| Formula | Symmetry | Theory | Remark | Result |
|---|---|---|---|---|
| Mn5RhAs3 | Amm2 | r²SCAN | - | maximum atomic magnetic moment μ_max 4.03 Bohr magnetons; saturation magnetization 0.43 T; absolute spin polarisation at the Fermi level 26 %; FM stabilisation energy against the most favourable competing order -164 meV per magnetic atom |
| MnFePd6 | P4/mmm | r²SCAN | - | maximum atomic magnetic moment μ_max 4.14 Bohr magnetons; saturation magnetization 0.93 T; absolute spin polarisation at the Fermi level 45 %; FM stabilisation energy against the most favourable competing order 67 meV per magnetic atom |
| PtNa3O4 | No. 13 | r²SCAN | the magnetic order is undecided | maximum atomic magnetic moment μ_max 0.32 Bohr magnetons; saturation magnetization 0.13 T; FM stabilisation energy against the most favourable competing order -3 meV per magnetic atom |
| Mn3C | No. 62 | r²SCAN | the magnetic order is undecided | maximum atomic magnetic moment μ_max 2.86 Bohr magnetons; saturation magnetization 0.73 T; absolute spin polarisation at the Fermi level 18 % |